Simulation summary

| compound | space group | system | functional | remark | result |
|---|---|---|---|---|---|
| orthorhombic KAlRu2O6 | #44 | (001) biaxial strain, ε = +0.5% | DFT-LDA | doubtful: the average over energy may be far from the value at the Fermi level itself, and can even change the other way | electronic density of states near the Fermi level (within about 0.2 eV) 0.660 states/eV per atom |
| trigonal Hf2Zr | #164 | 1 GPa | GGA-PBEsol | - | electronic density of states near the Fermi level (within about 0.2 eV) 0.863 states/eV per atom |
| AuCuIn4 | I422 | - | r²SCAN | - | electronic density of states near the Fermi level (within about 0.2 eV) 0.378 states/eV per atom |
| rock-salt SnP | Fm-3m | -4.5% uniaxial strain along [001] | PBE+D3(BJ) | - | electronic density of states near the Fermi level (within about 0.2 eV) 0.331 states/eV per atom; σ (uniaxial, tension positive) -10.69 GPa |